Calculated properties

Compound	System	Functional	Remark	¹⁷O quadrupole coupling C_Q (eQV_zz/h) [MHz]	Electric-field-gradient (EFG) asymmetry η
amorphous InGaZnO4 of low density (5.53 g/cm³)	O atom (bonded to 2 In and 1 Ga; 3.34 Å from the defect) at interstitial H (charge -1; as a hydroxyl; nearest metals Zn at 2.3 Å, In at 2.6 Å, Zn at 2.9 Å, In at 2.9 Å and Ga at 2.9 Å)	r2SCAN	such values missed their lab check; a learned potential made the glass; metals trap two of the electrons, and in HSE06 such forms are almost never as stable as charge +1	4.94	0.58